At the r2SCAN meta-GGA level, BaPtZn (P63/mmc, #194) shows a mean Bader charge (Ba) of 1.27 e, a mean Bader charge (Pt) of -1.36 e and a mean Bader charge (Zn) of 0.08 e.
At the r2SCAN meta-GGA level, Sr4InP (C2/c) shows a resistivity times mean free path along worst axis of 199 ×10⁻¹⁶ Ω m² and a spin polarisation of current of 79 %.
According to r2SCAN+U, Rb2USCl5 (I4mm, #107) has a quadrupole coupling size (S) of 1.04 MHz and a highest NQR line (S) of 0.519 MHz.
At the r2SCAN meta-GGA level, IrSiTe (P21/c) shows an electron density of states mass of 1.4 m_e, an effective density of conduction states at 300 K of 4.3e+19 per cm³, a distance to the next conduction band of 0.00 eV, a hole mass of 0.40 m_e, a hole density of states mass of 0.87 m_e and an effective density of valence states at 300 K of 2e+19 per cm³.
According to r2SCAN + SOC, C8H2Br4S2 (C2/c, #15) has a valence spin splitting of 0.00 meV, a valence spin splitting coefficient α of 0.00 eV Å, a conduction spin splitting of 0.00 meV and a conduction spin splitting coefficient α of 0.00 eV Å.
At the r2SCAN shifted to the HSE06 gap level, neodymium perchlorate (Nd(ClO4)3) (P63/m, #176) shows a refractive index at long wavelengths of 1.65, an electronic permittivity of 2.72, a refractive index at 589 nm of 1.66, a birefringence at long wavelengths of 0.004, a birefringence at 589 nm of 0.003 and a Abbe number of 64.
At the HSE06 hybrid DFT level, Ni8Sn2Ge (Immm, #71) shows a calculated band gap of 0.00 eV.
At the r2SCAN+rVV10 level, 121Sb Mössbauer spectroscopy of Cs2NaScSb2 (Ibam, #72) shows an isomer shift against InSb (Sb) of 1.20 mm/s, a quadrupole coupling (Sb) of -3.77 mm/s, a field gradient Vzz (Sb) of 8.60 ×10²¹ V/m² and a field gradient's asymmetry (Sb) of 0.15.
According to r2SCAN meta-GGA, TaWMo6 (P4/mmm, #123) (remark: metallic, and in good metals electrons carry most of the heat) has a bulk over shear modulus of 2.15, a longitudinal sound speed of 5.98 km/s, a transverse sound speed of 3.21 km/s, a mean sound speed of 3.58 km/s, a Debye temperature of 424 K and a minimum lattice thermal conductivity of 1.1 W/(m K).
According to r2SCAN meta-GGA, U2Ni21B6 (Fm-3m, #225) has a nearest neighbours (Ni–B) of 2.06 Å, a nearest neighbours (Ni–Ni) of 2.38 Å and a nearest neighbours (U–Ni) of 2.47 Å.
According to r2SCAN+U, Ca2CoF6 (P21/c, #14) has a site moments (Co) of 2.61 μB.
At the r2SCAN meta-GGA level, SrCaHf2O6 (Pmc21, #26) shows a volume of 13.2 Å³/atom.
According to r2SCAN meta-GGA, DyMoO4F (P21/c, #14) has a distance to the next valence band of 0.02 eV.
At the r2SCAN shifted to the HSE06 gap + SOC level, Rb3PbMg2F9 (P-3m1, #164) shows a refractive index at long wavelengths of 1.54, an electronic permittivity of 2.37, a refractive index at 589 nm of 1.56, a birefringence at long wavelengths of 0.004, a birefringence at 589 nm of 0.003 and a Abbe number of 52.
At the r2SCAN+rVV10 shifted to the HSE06 gap level, Cu2MnSiTe4 (I-42m, #121) shows a refractive index at 589 nm (across c) of 3.63 and a refractive index at 589 nm (along c) of 3.89.
According to r2SCAN meta-GGA, BaMgCuSn2 (I-4m2) has a quadrupole coupling size (Mg) of 3.51 MHz, a highest NQR line (Mg) of 1.05 MHz, a field gradient Vzz (Cu) of -0.69 ×10²¹ V/m², a field gradient's asymmetry (Cu) of 0.00, a quadrupole coupling size (Cu) of 3.65 MHz and a highest NQR line (Cu) of 1.82 MHz.
At the r2SCAN meta-GGA level, Mg3Pt2In (Fd-3m, #227) shows a calculated band gap with spin-orbit coupling of 0.00 eV.
At the r2SCAN meta-GGA level, LaTiNbGe2 (I-4m2) shows a formation energy of -0.71 eV/atom.
At the r2SCAN meta-GGA level, filled skutterudite LaFe4As12 (Im-3, #204) shows a highest NQR line (As) of 58.6 MHz.
According to r2SCAN+rVV10, NiIn2SnTe (P4/mmm, #123) has a mean Bader basin volume (Ni) of 15.4 Å³, a mean Bader basin volume (In) of 22.5 Å³, a mean Bader basin volume (Sn) of 24.2 Å³ and a mean Bader basin volume (Te) of 38.6 Å³.
At the r2SCAN meta-GGA level, Mg6Ag2Zn (Immm, #71) shows an interband ε2 (0.5 eV) of 141, an interband ε2 (0.75 eV) of 107, an interband ε2 (1 eV) of 72, an interband ε2 (1.25 eV) of 41, an interband ε2 (1.5 eV) of 29 and an interband ε2 (2 eV) of 16.
According to r2SCAN shifted to the HSE06 gap + SOC, Sn2TeAt2 (R-3m, #166) has a refractive index at 589 nm (across c) of 5.48 and a refractive index at 589 nm (along c) of 5.12.
At the r2SCAN meta-GGA level, Nb3Mo4 (I4/mmm, #139) shows a states at the Fermi level of 0.54 per eV per atom.
At the r2SCAN meta-GGA level, Ti5PtSb2 (I4/mcm, #140) shows a mean Bader charge (Ti) of 1.09 e, a mean Bader charge (Pt) of -1.98 e and a mean Bader charge (Sb) of -1.75 e.